## amorphous-phase In2O3, In atom (bonded to 5 O; 3.98 Å from the defect) at an O vacancy with one H 2.8 Å away (charge -1; as H on metal; the missing O was bonded to 4 In; the metals nearest to the vacant site are In at 1.8 Å, In at 2.1 Å, In at 2.1 Å, In at 2.6 Å and In at 3.7 Å)
HSE06 on r2SCAN geometries results
remark: such values missed their lab check, which had only other elements; a learned potential made the glass; it may ionize in a larger cell; metals trap two of the electrons, and in HSE06 such forms are almost never as stable as charge +1
¹¹⁵In quadrupolar coupling constant C_Q: 135 MHz